Calculated properties

Formula  Symmetry  System  Method  Remark  Surface energy [J/m2]
InAg$_{4}$Au  P3m1  (11-20) face, 5.9 Å film  HSE06  doubtful: it includes the strain energy of another functional's geometry  0.72
CuHf$_{3}$C  Cmcm  (110) face, 12.6 Å film  r2SCAN  -  2.43
MnCuCs$_{2}$Cl$_{6}$  I4/mmm  (100) face, 10.8 Å film  PBEsol  -  0.13
CuAg$_{3}$La$_{4}$  P4/mmm  (110) face, 10.5 Å film  HSE03  doubtful: it includes the strain energy of another functional's geometry  0.76
alpha-sodium metavanadate  -  (001) face, 11.1 Å film  WC  doubtful: it includes the strain energy of another functional's geometry  0.45
Cu$_{3}$Ni$_{4}$Co  P3m1  (11-20) face, 4.9 Å film  HSE06  doubtful: it includes the strain energy of another functional's geometry  1.67
CuScSSe  C2/m  (100) face, 12.4 Å film  r2SCAN  -  0.39
strontium hexafluorotitanate  R-3m  (11-20) face, 10.7 Å film  PBEsol  -  0.12
Ga$_{2}$In$_{3}$PSb$_{4}$  Imm2  (100) face, 4.4 Å film  PBEsol  -  0.40
Zn$_{2}$SnCs$_{2}$Te$_{4}$  C2/m  (010) face, 9.0 Å film  PET-MAD-S 1.6 (machine-learned potential)  -  0.26
Zn$_{6}$Pd$_{5}$  C2/m  (010) face, 12.8 Å film  PBEsol  -  1.28
Cu$_{5}$Au$_{4}$Ni  P4/mmm  (110) face, 6.2 Å film  HSE06  doubtful: it includes the strain energy of another functional's geometry  1.27
wurtzite-derived Mg$_{2}$SbN$_{3}$  Cmc2$_{1}$  (100) face, 15.4 Å film  PBEsol+D3(BJ)  doubtful: it includes the strain energy of another functional's geometry  1.72
SnAu$_{2}$Ba$_{2}$  Immm  (010) face, 12.8 Å film  r2SCAN  -  0.46
RuRh3  P63/mmc  (0001) surface, 6.5 Å film  r2SCAN  -  2.41
Sn$_{4}$CdTe$_{5}$  I4/mmm  (001) face, 15.5 Å film  PET-OMat-S (machine-learned potential)  -  0.14